Computed values

Compound	Symmetry	System	Method	Remark	Result
Pt lattice-matched in-plane to an Ir(111) substrate	-	-	RPBE	the same calculation in r2SCAN+rVV10 missed its lab check on wetting	film growth energy per atom for ML 1 with unstrained bulk metal as the reference (negative sign = wetting) -0.36 eV; layer-resolved formation energy per atom, ML 2, relative to unstrained bulk metal -0.02 eV; layer-resolved formation energy per atom, ML 3, relative to unstrained bulk metal 0.07 eV; areal energy cost of depositing the first monolayer from the bulk metal (negative if favorable) -0.88 J/m2; per-atom atomization energy of the first adsorbed monolayer, to free atoms and the bare substrate 5.19 eV; subsurface burial energy of the first monolayer, per atom (negative if burial is favored) 0.60 eV
ionizing electron–TiF2(NH3) collision producing TiF2 + NH3⁺ + 2e in the gas phase	-	-	CCSD(T)//ωB97X-D3(BJ)	not checked against measurements	thermodynamic threshold energy at 0 K 11.39 eV
monoclinic (P21/c) Hf0.5Zr0.5O2 with Al on 3.12% of the cation sites and F on 1.56% of the anion sites	-	stress-free, one quasi-random Zr16Hf15AlO63F cell	r2SCAN	not checked against measurements	computed band gap Eg (counting any defect levels) 4.31 eV
4H-SiC(0001) with bilayer steps and an adsorbed H layer	-	reaction SiH2(g) + H* → SiH3* (insertion in a surface bond) at a surface C atom at a step's edge, cell cross-section 2.62 nm² parallel to the surface	ωB97M-V//r2SCAN+rVV10 with a CCSD(T) cluster correction	not checked against measurements; a barrierless path may exist; a structure isn't fully relaxed	TS energy vs. separated reactants 0.60 eV
a free-standing (001) film of 8 cation layers cut from polar orthorhombic (Pca21) Hf0.5Zr0.5O2	-	polar axis c, Hf and Zr in alternate planes, bare, faces named by its polarization as cut	r2SCAN+rVV10	not checked against measurements; the film left that phase as it relaxed, and what it became depends on the search	surface excess stress per side of the slab, parallel to the 5.04 Å cell axis (negative if compressive) -1.30 N/m; excess stress per surface transverse to the 5.04 Å cell edge (positive values tensile) 6.83 N/m; per-face excess shear stress magnitude along the 5.04 Å cell vector 4.02 N/m
the reaction Al(CH3)F2* → AlF2* + CH3* on Al/Co-terminated CoAl(110)	-	-	RPBE//rev-vdW-DF2	no saddle, as the path falls straight to the products	barrier along the proposed path, relative to the adsorbed reactant 0.34 eV; peak energy of the proposed reaction pathway with respect to the gaseous reactant -0.61 eV
cubic AlN (aluminium nitride)	F-43m, #216	P_N at the (111) intrinsic stacking fault, q = 0, with respect to the same defect in the bulk	HSE06 on r2SCAN geometries (VASP)	not checked against measurements	site energy E_site in hexagonal (ABA) stacking at a distance of 0.3 Å from the central plane of the fault in the anion-face direction 0.240 eV; site energy at 2.2 Å from the fault center toward the cation face (hexagonal stacking) 0.140 eV; E_seg (cubic stacking, 4.7 Å from the fault midplane toward the cation face) -0.045 eV
BaZnGe	P63/mmc	r2SCAN structure	LAK + Boltzmann transport with a constant mean free path	not checked against measurements	transverse orbital magnetoresistance Δρ/ρ at Bλ = 100 T nm (averaged over three axes) 1.5 %; transverse orbital magnetoresistance Δρ/ρ at Bλ = 1000 T nm (averaged over three axes) 80 %; longitudinal orbital MR (three-axis average, field × mean free path = 100 T nm) 0.12 %; longitudinal orbital MR (three-axis average, field × mean free path = 1000 T nm) 3.6 %
Langmuir–Hinshelwood reaction IrF6* + SiI3* → IrF5* + SiFI3* on the Si termination of IrSi(011) (axis convention b < a < c)	-	-	harmonic transition-state theory on optB88-vdW//rev-vdW-DF2	the same calculation in rev-vdW-DF2 missed its lab check on barriers; only an estimate, as no saddle converged	log10 of the forward rate coefficient in s⁻¹ per surface site at 200 °C, for unit coverages of the reactants -21.0; log10 of the forward rate coefficient in s⁻¹ per surface site at 300 °C, for unit coverages of the reactants -15.0; log10 of the forward rate coefficient in s⁻¹ per surface site at 400 °C, for unit coverages of the reactants -10.7; lg(k_rev/s⁻¹) at 300 °C, site-normalised, unit coverages -23.3
Be–Ta pair (neutral atoms, isolated)	-	lowest state found, head-on (180° c.m. scattering), c.m. energies	scalar-relativistic MP2	not checked against measurements; lacks spin-orbit coupling, which matters here	minimum internuclear distance at a collision energy of 1 eV 1.764 angstrom; minimum internuclear distance at a collision energy of 3 eV 1.572 angstrom; minimum internuclear distance at a collision energy of 10 eV 1.295 angstrom; minimum internuclear distance at a collision energy of 30 eV 1.037 angstrom; minimum internuclear distance at a collision energy of 100 eV 0.789 angstrom
Si(100)-(2×1) surface made up of H–Si–Si–NH2 dimers with all NH2 groups on one side of the row	-	band of the N-H stretch of weakly hydrogen-bonded NH bonded to two Si (one mode per cell) at the reacting site after the step N-H* + SiMe3(NMe2) → N-SiMe3* + HNMe2, cell covering 1.2 square nanometres	r2SCAN+rVV10	not checked against measurements; this method's intensities are noisy on Si and Ge, and weak ones by twofold or more; the product may have lower forms	IR intensity per cell with the field normal to the surface 0.0 km/mol
HfF4(100) with one added HfF4 unit	-	reaction Hf(HCOO)* + 3 F* → HfF3(HCOO)(g) at the added Hf atom (originally bonded to 6 F), 1.52 nm² cell	rev-vdW-DF2//r2SCAN+rVV10	not checked against measurements	energy change on desorption of the etch product 1.98 eV
the gas-phase reaction CH2CHCHCHCCH → CHCCHCHCCH + H2	-	-	rev-vdW-DF2//PBE0-D3(BJ)	not checked against measurements	ΔH_rxn at 298 K 178.4 kJ/mol
Al	Fm-3m	H-N pair (interstitial H and interstitial N), 108-site supercell, 3.36 Å apart, sharing no host neighbours, H beside 4 Al, N beside 4 Al	r2SCAN	-	relaxation volume change ΔV_rel on pairing 0.2 Å3; maximum host-atom displacement 0.17 angstrom; partial charge on hydrogen from Bader analysis -1.15 e; shortest H-Al interatomic distance 1.87 angstrom; partial charge on nitrogen from Bader analysis -2.46 e; shortest N-Al interatomic distance 1.86 angstrom
low-density amorphous InGaZnO4 (5.24 g/cm³)	-	Ga atom (bonded to 4 O; 3.89 Å from the defect) at an O vacancy holding one H (charge +1; as H on metal; the missing O was bonded to 1 Ga and 2 Zn; nearest metals Ga at 1.6 Å, Zn at 2.0 Å, Zn at 2.1 Å, Zn at 3.4 Å and Ga at 3.6 Å)	r2SCAN	such values missed their lab check; a learned potential made the glass	⁷¹Ga NMR quadrupolar coupling parameter C_Q 12.2 MHz; quadrupolar asymmetry 0.17
gaseous [WMe5]2	-	-	ωB97M-V//PBE0-D3(BJ)	-	ground-state spin multiplicity, M = 2S + 1 1
Al at the coincidence interface of Ir(111) with N-terminated TiN(111)	-	one solute atom per 1.02 nm², matched at 16:13 surface cells, rotated by 13.9°, TiN strained by 0.8% and 0.8%	RPBE	the same calculation in r2SCAN missed its lab check; an idealized interface, with no sites tried inside the TiN	free-surface minus interface segregation energy per solute atom (Rice-Wang, negative = embrittling), with the solute on the Ir fracture surface 0.25 eV
β-trisilicon tetranitride	-	P dopant on a Si site (P(Si)), total spin moment of 0 μB in the +1 charge state and 1 μB in the 0 charge state	HSE06	one charge is never the lowest (negative U)	(0/+) CTL above the VBM 4.73 eV; (0/+) CTL below the CBM 1.04 eV
ZrO2:Sr (Pca2₁, 3.12% cation-site substitution, 1.56% of O sites vacant for charge balance)	-	zero stress, single Zr31SrO63 SQS, homogeneous polarization switching via Pbcm, O ions crossing the cation planes	r2SCAN+rVV10	-	volume per cation at the transition state 33.37 Å3; computed band gap Eg (at the transition state) 3.75 eV
gas-phase reaction Si(NH2)3(NMe2) → Si(NH2)3 + NMe2	-	-	ωB97M(2)//PBE0-D3(BJ)	not checked against measurements	bond dissociation enthalpy, ΔH_298 424.1 kJ/mol
reaction RhCp(CO)2* → Rh(CO)2* + (Cp)* on Rh(111) precovered with 5.1 H per nm²	-	1.57 nm² of surface per periodic cell	RPBE//rev-vdW-DF2	only an estimate, as no saddle converged; DFT didn't follow the whole path	forward activation barrier from the adsorbed reactant 1.01 eV; ETS − E(gas-phase reactant) -0.32 eV
EtCpH adsorbed on Al/Ni-terminated NiAl(110)	-	EtCpH: 1-ethylcyclopentadiene	optB88-vdW//rev-vdW-DF2	the same calculation in rev-vdW-DF2 missed its lab check on binding energies	Gibbs adsorption energy within the harmonic approximation at 200 °C and 10 Pa 0.57 eV; Gibbs adsorption energy within the harmonic approximation at 300 °C and 10 Pa 0.85 eV; Gibbs adsorption energy within the harmonic approximation at 400 °C and 10 Pa 1.12 eV
(103)/[010] symmetric tilt GB of β-Sn	-	-	PBEsol	the same calculation in r2SCAN missed its lab check; may depend on the cell's size; sensitive to the k-points	interfacial energy of the grain boundary 0.268 J/m2
O-precovered Ru(0001) (0.25 ML, hcp sites, 2×2)	-	Hf atom (bonded to 4 F, and to O of the surface) of intact adsorbed HfF4, adsorption density 0.99 nm⁻²	r2SCAN ΔSCF on r2SCAN+rVV10 geometries	its lab check passed, but had no case like this; its calibration, in a metal, may not carry over; less sure for a transition metal in a compound	Hf 4f7/2 XPS peak position on a Fermi-referenced binding-energy scale calibrated with one measured line 16.51 eV
wurtzite Al0.67Sc0.33N with 8.33% Zn on the cation sublattice and 8.33% O on the anion sublattice	-	fully relaxed, single Al28Sc16Zn4N44O4 SQS	r2SCAN+rVV10	-	effective coordination number (ECN) of Al 4.0; average bond length of Al 1.903 angstrom; effective coordination number (ECN) of Sc 4.1; average bond length of Sc 2.072 angstrom; effective coordination number (ECN) of Zn 3.8; average bond length of Zn 2.029 angstrom
amorphous InZnO_x (In/Zn = 5/1)	-	O atom (neighbours In at 2.18 Å (which has 5 O), In at 2.19 Å (6 O), In at 2.25 Å (5 O), In at 2.42 Å (6 O); 3.49 Å from the defect) at an O vacancy (charge +1; the missing O was bonded to 1 In and 2 Zn; nearest metals Zn at 1.8 Å, In at 2.0 Å, Zn at 2.3 Å, In at 3.1 Å and In at 3.6 Å)	r2SCAN	a learned potential made the glass; it may ionize in a larger cell; this form is never the stable one in HSE06	integrated s spin density within the atom's PAW sphere 0.004 electrons; spin-up minus spin-down p occupancy of the atom's PAW sphere 0.050 electrons
Cr on Mo's site beside O on S's site in free-standing monolayer 2H-MoS2	-	-	HSE06	a hybrid suits the metal reservoir poorly; a lower bound, as the guest's own compounds aren't counted; not checked against measurements	neutral-state formation energy ΔHf (Mo-rich limit, Cr in equilibrium with bcc Cr and O with O2 gas) -0.64 eV; neutral-state formation energy ΔHf (S-rich limit, Cr in equilibrium with bcc Cr and O with O2 gas) -2.10 eV
amorphous InZnO_x (In/Zn = 2/1)	-	O atom (neighbours Zn at 1.97 Å (which has 4 O), In at 2.11 Å (4 O), In at 2.17 Å (6 O); 2.33 Å from the defect) at an O vacancy (charge +2; the missing O was bonded to 3 In and 1 Zn; nearest metals In at 2.1 Å, In at 2.2 Å, Zn at 2.3 Å, In at 2.7 Å and Zn at 3.2 Å)	r2SCAN	not checked against measurements; a learned potential made the glass; includes a lasting rearrangement of the glass; without the cell's charged background, about 0.2 eV higher per unit of positive charge; with the core hole its sign may differ	O 1s binding energy shift in the initial-state approximation, relative to the O mean in the pristine film 0.28 eV; initial-state oxygen 1s core-electron binding energy minus that of the same atom without the defect 0.50 eV
Al(CH2CHCH2)(N(CH3)2)2/RhAl(110) (Al/Rh-terminated)	-	-	detailed balance with unit sticking on optB88-vdW//rev-vdW-DF2	the same calculation in rev-vdW-DF2 missed its lab check on binding energies	log10 k_des(200 °C) in s⁻¹ -12.6; log10 k_des(300 °C) in s⁻¹ -6.6; log10 k_des(400 °C) in s⁻¹ -2.5
gas-phase reaction RuCp2 → RuCp + Cp	-	-	a collision-limit estimate on r2SCAN-D4//PBE0-D3(BJ) with Lindemann falloff	not checked against measurements	log₁₀ kub (s⁻¹), upper bound at T = 300 °C and p(N2) = 100 Pa -30.1
hydroxylated m-ZrO2(-111) with 4.5 bridging OH/nm²	-	reaction [C4H11O3P]* + Ru(tmm)(CO)3 → [C4H11O3P]Ru(tmm)(CO)2* + CO (Ru(tmm)(CO)3 = tricarbonyl(trimethylenemethane)ruthenium) at a full inhibitor layer of butylphosphonic acid (bound by BuPO3H2 + OH* → PC4H10O3* + H2O; 4.5 per nm²), less one molecule per cell,, lateral cell area 1.33 nm², under 10 Pa of gas	transition-state theory on HSE06-D3(BJ)//r2SCAN+rVV10	not checked against measurements; the reference layer relaxed to a lower form; with estimated vibrations	Arrhenius activation energy of the gaseous product's desorption step, 250 °C 0.24 eV; log10 of the rate coefficient for desorption of the gaseous product in s⁻¹ at 250 °C 9.8
SiO2 on Si0.5Ge0.5(001) pseudomorphic to Si	-	Ge atom (bonded to 1 B at 2.07 Å, 2 Si at 2.43 to 2.44 Å and 1 Ge at 2.44 Å; bonded to the added B; 2.0 Å into the Si0.5Ge0.5 from the interface) at a Si dangling bond (backed by two Si and one Ge, a centre of the Pb family) with B in place of the Si (charge -1; spin moment 1 μB; 1.1 Å into the Si0.5Ge0.5 from the interface) in a stack	PBEsol ΔSCF on HSE06 geometries	atoms' shifts narrowly missed their lab check; one small model of the interface; the alloy is an ordered stand-in	Ge 2p binding energy shift due to initial-state effects, relative to the line averaged over the Si0.5Ge0.5 interior before the defect is introduced -0.54 eV; core-hole relaxation part of the Ge 2p chemical shift with respect to the mean line inside the defect-free Si0.5Ge0.5 0.07 eV